First-principles data

With DFT (PBEsol), we obtain for a neutral vacant Ga site (VGa) (next to 1 As and 3 P) in CuPt-ordered GaP0.5As0.5 (28-atom simulation cell) an average nearest-neighbor outward relaxation at the defect site of -0.205 Å and a largest displacement magnitude among host-lattice atoms of 0.356 Å. With DFT (PBE), we obtain for a neutral O vacancy (next to 4 Mg and 2 Zn) in Mg2CdZnO4 (space group P4/mmm) (32-atom cell) an average nearest-neighbor outward relaxation at the defect site of 0.003 Å and a largest displacement magnitude among host-lattice atoms of 0.302 Å. With r2SCAN meta-GGA, we obtain for a neutral vacant Nb site (VNb) (6-fold site) in Nb3Ga2 (space group No. 127) (30-atom simulation cell) an average nearest-neighbor outward relaxation at the defect site of -0.180 Å and a largest displacement magnitude among host-lattice atoms of 0.305 Å. Calculations on a neutral vacant S site (VS) (next to 1 Sn and 2 Zr) in Zr2TiSnS8 (space group No. 12) (24-atom simulation cell) with DFT (PBE) yield an average nearest-neighbor outward relaxation at the defect site of 0.108 Å and a largest displacement magnitude among host-lattice atoms of 0.453 Å. With r2SCAN meta-GGA, we obtain for a neutral vacant O site (VO) (site 1 of 3) in ordered Ge0.75Si0.25O2 (space group No. 71) (36-atom simulation cell) an average nearest-neighbor outward relaxation at the defect site of -0.052 Å and a largest displacement magnitude among host-lattice atoms of 0.159 Å. Calculations on a neutral Fe vacancy (next to 8 Fe and 4 Ni) in Fe3Ni2 (space group C2/m) (30-atom cell) with DFT (PBE) yield an average nearest-neighbor outward relaxation at the defect site of -0.038 Å and a largest displacement magnitude among host-lattice atoms of 0.114 Å. With r2SCAN meta-GGA, we obtain for a neutral vacant Ti site (VTi) in A15 Ti3Ir (32-atom simulation cell) an average nearest-neighbor outward relaxation at the defect site of -0.026 Å and a largest displacement magnitude among host-lattice atoms of 0.418 Å. With DFT (PBE), we obtain for a neutral Ga vacancy in chalcopyrite CuGaSe2 (space group I-42d) (32-atom cell) an average nearest-neighbor outward relaxation at the defect site of -0.114 Å and a largest displacement magnitude among host-lattice atoms of 0.164 Å. With DFT (PBEsol), we obtain for a neutral vacant N site (VN) in Cu2NF (space group No. 115) (32-atom simulation cell) an average nearest-neighbor outward relaxation at the defect site of -0.231 Å and a largest displacement magnitude among host-lattice atoms of 0.495 Å. With r2SCAN meta-GGA, we obtain for a neutral vacant Cu site (VCu) (site 1 of 2) in Cu2GeSe3 (copper germanium selenide) (space group No. 9) (36-atom simulation cell) an average nearest-neighbor outward relaxation at the defect site of -0.085 Å and a largest displacement magnitude among host-lattice atoms of 0.125 Å. Calculations on a neutral Se antisite on the W site (SeW) in WMoSe2Te2 (space group No. 187) (24-atom simulation cell) with rev-vdW-DF2 yield an average nearest-neighbor outward relaxation at the defect site of 0.217 Å and a largest displacement magnitude among host-lattice atoms of 0.594 Å. With r2SCAN meta-GGA, we obtain for a neutral Nb antisite on the Mo site (NbMo) in TiNb2MoN4 (space group No. 156) (32-atom simulation cell) an average nearest-neighbor outward relaxation at the defect site of 0.007 Å and a largest displacement magnitude among host-lattice atoms of 0.018 Å. With DFT (PBEsol), we obtain for a neutral Sn antisite on the Ge site (SnGe) (site 3 of 5) in Sn4Ge5Si5 (space group No. 1) (28-atom simulation cell) an average nearest-neighbor outward relaxation at the defect site of 0.121 Å and a largest displacement magnitude among host-lattice atoms of 0.157 Å. With DFT (PBEsol), we obtain for a neutral C antisite on the Si site (CSi) in 2H-silicon carbide (36-atom simulation cell) an average nearest-neighbor outward relaxation at the defect site of -0.217 Å and a largest displacement magnitude among host-lattice atoms of 0.219 Å. With DFT (PBEsol), we obtain for a neutral vacant Ge site (VGe) in ordered Ge0.25Si0.75 (space group No. 31) (+1.5% biaxial strain in the (001) plane, 32-atom supercell) an average nearest-neighbor outward relaxation at the defect site of -0.209 Å and a largest displacement magnitude among host-lattice atoms of 0.252 Å. With DFT (PBE), we obtain for a neutral Pt-on-Au antisite (next to 6 Au, 4 Pd and 2 Pt) in PtPdAu2 (space group P2/m) (32-atom cell) an average nearest-neighbor outward relaxation at the defect site of -0.016 Å and a largest displacement magnitude among host-lattice atoms of 0.037 Å. Calculations on a neutral S-on-Se antisite in Pb2SSe (space group R-3m) (under +1.5% of biaxial strain in the (0001) plane ({111} on the underlying cubic axes), 28-atom cell) with DFT (PBEsol) yield an average nearest-neighbor outward relaxation at the defect site of -0.056 Å and a largest displacement magnitude among host-lattice atoms of 0.057 Å. With DFT (PBEsol), we obtain for a neutral W antisite on the Nb site (WNb) in NbW2Si6 (space group No. 21) (36-atom simulation cell) an average nearest-neighbor outward relaxation at the defect site of -0.008 Å and a largest displacement magnitude among host-lattice atoms of 0.016 Å. With DFT (PBE), we obtain for a neutral vacant Li site (VLi) in Li2LaAl (space group No. 225) (32-atom simulation cell) an average nearest-neighbor outward relaxation at the defect site of -0.056 Å and a largest displacement magnitude among host-lattice atoms of 0.220 Å. With r2SCAN+D3(BJ), we obtain for a neutral vacant S site (VS) (site 5 of 8) in NbW2MoS8 (space group No. 156) (36-atom simulation cell) an average nearest-neighbor outward relaxation at the defect site of 0.005 Å and a largest displacement magnitude among host-lattice atoms of 0.104 Å. With DFT (PBEsol), we obtain for a neutral Hf antisite on the Cu site (HfCu) in MoSi2-type Hf2Cu (-1% biaxial strain in the (001) plane, 27-atom supercell) an average nearest-neighbor outward relaxation at the defect site of 0.029 Å and a largest displacement magnitude among host-lattice atoms of 0.060 Å. Calculations on a neutral vacant Ga site (VGa) in CuGaAl (space group No. 216) (24-atom simulation cell) with r2SCAN meta-GGA yield an average nearest-neighbor outward relaxation at the defect site of 0.018 Å and a largest displacement magnitude among host-lattice atoms of 0.018 Å. With DFT (PBEsol), we obtain for a neutral vacant N site (VN) in δ′-dititanium nitride (30-atom simulation cell) an average nearest-neighbor outward relaxation at the defect site of 0.021 Å and a largest displacement magnitude among host-lattice atoms of 0.074 Å. Calculations on a neutral vacant O site (VO) (next to 2 Ti) in ordered Zr0.5Ti0.5O2 (space group No. 26) (24-atom simulation cell) with DFT (PBE) yield an average nearest-neighbor outward relaxation at the defect site of -0.014 Å and a largest displacement magnitude among host-lattice atoms of 0.147 Å. With r2SCAN meta-GGA, we obtain for a neutral K vacancy in cubic K2SiF6 (space group Fm-3m) (36-atom cell) an average nearest-neighbor outward relaxation at the defect site of 0.074 Å and a largest displacement magnitude among host-lattice atoms of 0.079 Å. Calculations on a neutral Pb vacancy in PbF4 (space group I4/mmm) (25-atom cell) with PBE+D3(BJ) yield an average nearest-neighbor outward relaxation at the defect site of -0.428 Å and a largest displacement magnitude among host-lattice atoms of 1.672 Å. Calculations on a neutral S antisite on the Se site (SSe) in Pb3SSeTe (space group No. 156) (24-atom simulation cell) with DFT (PBE) yield an average nearest-neighbor outward relaxation at the defect site of -0.051 Å and a largest displacement magnitude among host-lattice atoms of 0.058 Å. Calculations on a neutral Zr antisite on the Hf site (ZrHf) in ordered Hf0.5Zr0.5O2 (space group No. 115) (24-atom simulation cell) with DFT (PBE) yield an average nearest-neighbor outward relaxation at the defect site of 0.018 Å and a largest displacement magnitude among host-lattice atoms of 0.018 Å. Calculations on a neutral Te antisite on the Ge site (TeGe) (site 4 of 4) in ordered GeS0.25Te0.75 (space group No. 6) (32-atom simulation cell) with r2SCAN meta-GGA (remark: doubtful: the result may have an error that comes from the set-up or the analysis) yield an average nearest-neighbor outward relaxation at the defect site of 0.588 Å. Calculations on a neutral Sb vacancy in NbFeSb (space group F-43m) (24-atom cell) with DFT (PBE) yield an average nearest-neighbor outward relaxation at the defect site of 0.001 Å and a largest displacement magnitude among host-lattice atoms of 0.020 Å. Calculations on a neutral vacant Ta site (VTa) in TaWMoRu (space group No. 216) (32-atom simulation cell) with DFT (PBEsol) yield an average nearest-neighbor outward relaxation at the defect site of -0.027 Å and a largest displacement magnitude among host-lattice atoms of 0.065 Å. With DFT (PBEsol), we obtain for a neutral Pt antisite on the In site (PtIn) (7-fold site) in Pt3In7 (space group No. 229) (40-atom simulation cell) an average nearest-neighbor outward relaxation at the defect site of -0.078 Å and a largest displacement magnitude among host-lattice atoms of 0.223 Å.